Computed values

RPBE on rescaled rev-vdW-DF2 geometries gives a substitutional ruthenium impurity on a host site 0.7 Å below the stepped (211) face of rhodium (remark: the same calculation in rev-vdW-DF2 missed its lab check on pure metals) a substitution energy of Ru for Rh relative to bulk Ru and bulk Rh of 0.24 eV and an energy of segregation from the corresponding site 4.5 Å deep to this site (negative if favorable) of 0.19 eV.
rev-vdW-DF2 predicts that wurtzite aluminum nitride in P6_3mc (remark: not checked against measurements) has a harmonic formation free energy at 200 °C relative to solid Al and gaseous N2 at 1 bar of -1.286 eV per atom, a harmonic formation free energy at 300 °C relative to solid Al and gaseous N2 at 1 bar of -1.232 eV per atom and a harmonic formation free energy at 400 °C relative to solid Al and gaseous N2 at 1 bar of -1.178 eV per atom.
ωB97M-V//ωB97X-D3(BJ) gives gaseous SrBr (name: strontium monobromide) an energy of the optimised cation relative to the vertically ionised molecule of -0.02 eV and a change in anion energy upon geometry optimization from the neutral structure of -0.08 eV.
r2SCAN meta-GGA gives heavily doped InP (F-43m) with 1.56% substitution of P by Si ([Si] = 3.1×10²⁰ cm⁻³) (without spin-orbit coupling, r2SCAN+rVV10 cell size and shape kept as before doping, periodically spaced neutral dopants) (remark: not checked against measurements) an EF depth below EV (undoped host in the RBA, same hole density p) of 0.112 eV and a g(EF) of the undoped host in the rigid-band model at equal hole concentration of 4.2e+21 per eV per cm³.
transition-state theory on r2SCAN-D4//PBE0-D3(BJ) predicts that the gas-phase reaction SiCl3(NEt2) → SiHCl3 + EtN=CHMe (remark: not checked against measurements) has a log10 of the high-pressure-limit unimolecular rate constant k∞ in s⁻¹ at 200 °C of -16.5, a log10 of the high-pressure-limit unimolecular rate constant k∞ in s⁻¹ at 300 °C of -11.3 and a log10 of the high-pressure-limit unimolecular rate constant k∞ in s⁻¹ at 400 °C of -7.6.
r2SCAN-D4/SMD//B3LYP-D4 predicts that the aqueous reaction CH3C(O)OOH + H13FSi9 (SMILES F[Si]12[SiH2][SiH]3[SiH2][SiH]([SiH2][SiH]1[SiH2]3)[SiH2]2) → CH3COOH + H13FOSi9 (SMILES F[Si]12O[SiH2][SiH]3[SiH2][SiH]([SiH2][SiH]1[SiH2]3)[SiH2]2) (undissociated solutes at 1 mol L⁻¹ in pure water, no explicit solvent molecules) (remark: checked against only a few measurements) has a G(products) − G(reactants) at 25 °C of -491.6 kJ/mol.
transition-state theory on r2SCAN+rVV10 (no better than guessing on published processes) predicts that the initial uptake of tricarbonyl(trimethylenemethane)ruthenium after the inhibitor methanethiol (100 Pa; a full layer wherever it stays) on clean TiN(100) versus NH2/NH-terminated amorphous Si3N4 (4.3 and 4.3 nm⁻², respectively) (p_precursor = 10 Pa) (remark: this method missed its lab check on sticking probabilities; first steps on ideal surfaces, not a film's selectivity; one patch of a glass that a learned potential made; the limits are for a further step that takes 1 s or no time; the slab has a lower form; this approach missed its lab check on selectivity; uptake on TiN(100) is rough) has a lower limit of log10(uptake rate on TiN(100) / uptake rate on Si3N4) at 150 °C of -14.3, a lower limit of log10(uptake rate on TiN(100) / uptake rate on Si3N4) at 250 °C of -11.9, a lower limit of log10(uptake rate on TiN(100) / uptake rate on Si3N4) at 350 °C of -10.3, a log10 of the TiN(100)/Si3N4 uptake rate ratio, upper limit, at 150 °C of -6.7, a log10 of the TiN(100)/Si3N4 uptake rate ratio, upper limit, at 250 °C of -4.0 and a log10 of the TiN(100)/Si3N4 uptake rate ratio, upper limit, at 350 °C of -3.7.
DFT (PBEsol) gives the P21/c monoclinic phase of Hf0.5Zr0.5O2 with Co dopants at 9.38% of cation sites and charge-neutralizing O vacancies at 4.69% of sites (cell and ions relaxed to zero stress, single Zr15Hf14Co3O61 SQS cell) (remark: not checked against measurements) a shortest cell edge in the pseudocubic setting of 5.120 Å, an intermediate pseudocubic lattice parameter of 5.139 Å and a longest pseudocubic lattice parameter of 5.284 Å.
DFT-LDA gives wurtzite-type AlN with dysprosium substituted on 33.3% of the cation sites (zero stress, single Al32Dy16N48 SQS, homogeneous polarization switching via the nonpolar h-BN-like phase) (remark: not checked against measurements) a switching barrier Eb of 186.3 meV per formula unit, a total energy change on polarization reversal with the dopant configuration frozen of 1.9 meV per formula unit and a half the switched polarization along c of 108.0 μC/cm².
rev-vdW-DF2 predicts that CH4_ads on iridium (111) (remark: this method missed its lab check on binding energies) has a ΔG_ads (harmonic approximation, 200 °C, 10 Pa) of 0.67 eV, a ΔG_ads (harmonic approximation, 300 °C, 10 Pa) of 0.82 eV and a ΔG_ads (harmonic approximation, 400 °C, 10 Pa) of 0.97 eV.
r2SCAN on r2SCAN+rVV10 geometries predicts that one Xe atom in amorphous organosilicate dielectric (SiCOH) with a CH2 bridge fraction of 0.25 (model composition Si32C16O48H32) (energetically preferred site in one glass model, centered 2.72 Å from the nearest atom of the unperturbed network, closest approach Xe–H at 2.89 Å) (remark: not checked against measurements; the glass is a bond-switching model) has a dissolution energy (referenced to the free gas, negative if favorable) of 0.15 eV.
harmonic transition-state theory on rev-vdW-DF2 predicts that the reaction SiCl3F* → SiCl3* + F* on Ru/Si-terminated CsCl-type RuSi(110) (remark: this method missed its lab check on barriers; the path may rise further; only an estimate, as no saddle converged) has a log10 of the rate constant of the forward reaction in s⁻¹ at 200 °C of 5.1, a log10 of the rate constant of the forward reaction in s⁻¹ at 300 °C of 6.4, a log10 of the rate constant of the forward reaction in s⁻¹ at 400 °C of 7.3, a 300 °C reverse rate constant per site at unit coverages, log10(k/s⁻¹) of 0.9 and a log₁₀ of the surface reaction probability per collision from the gas phase at 300 °C of -6.6.